formula & symmetry & system & method & result \\
\hline
BeMg$_3$Te$_4$ & P-43m, no. 215 & - & WC & computed E$_g$ 2.30 eV \\
IrAu$_3$ & I4/mmm, no. 139 & on the lattice of IrPt3 & SOGGA & electronic density of states near the Fermi level (within about 0.2 eV) 0.965 states/eV per atom; mean Fermi velocity ⟨v$_F$⟩ 3.274 10⁵ m/s; unscreened plasma energy averaged over polarisation directions 5.479 eV; ω$_p$ (basal plane) 5.761 eV; intraband plasma energy for polarisation parallel to the c axis 4.866 eV; orientation-averaged ρλ product 8.257 10⁻¹⁶ Ω m² \\
In$_2$AlGaB$_2$N$_6$ & P1, no. 1 & at 4.5 GPa & DFT (PBEsol) & cell volume per atom 10.8 Å^3/atom \\
MgCdHgSeTe$_2$ & P1, no. 1 & - & HSE06 hybrid DFT & cell volume per atom 32.4 Å^3/atom \\